Computed values

We ran HSE06 + spin-orbit coupling on the junction between AlAs₀.₀₆₂₅P₀.₉₃₇₅ and Al₀.₅₆₂₅Ga₀.₄₃₇₅P₀.₈₇₅Sb₀.₁₂₅ grown on AlAs₀.₀₆₂₅P₀.₉₃₇₅(001) and found that its CBO (second layer − the first layer) is 0.202 eV, its VBO (first layer − the second layer) is -0.728 eV, its calculated band gap of the first layer is 2.207 eV and its calculated band gap of the second layer is 1.681 eV.
We ran r2SCAN+rVV10 on rock salt-structured TaC(110) with a Ru(0001) overlayer and found that its work of separation is 5.15 J/m^2, its Wad (capped at 2γ_metal) is 5.15 J/m^2, its Young's contact angle is 54 ° and its interface spacing is 2.04 Å.